DFT results

When the nitrogen-on-oxygen substitutional defect in In2O3 (amorphous) (4-fold O site, pre-defect In–O distances 2.06/2.13/2.21/2.44 Å) is calculated with r2SCAN meta-GGA (remark: a learned potential made the glass; not checked against measurements, and a related check on crystals missed; one site in one model), the energy change on filling the oxygen vacancy from ½N2 (charge 0 before and -1 after, Fermi level at the conduction band edge, negative if favourable) is 1.20 eV. We ran HISS on a substitutional nitrogen impurity (N_O) in low-density (5.24 g cm⁻³) amorphous InGaZnO4 (in place of an O atom that had two Zn neighbors at 1.86 and 1.89 Å and one In neighbor at 2.05 Å) (remark: a learned potential made the glass; not checked against measurements, and a related check on crystals missed; one site in one model) and found that its energy change on filling the oxygen vacancy from ½N2 (charge 0 before and -1 after, Fermi level at the conduction band edge, negative if favourable) is 0.14 eV and its energy change on filling the oxygen vacancy from ½N2 (charge +2 before and -1 after, Fermi level at the conduction band edge, negative if favourable) is -1.23 eV.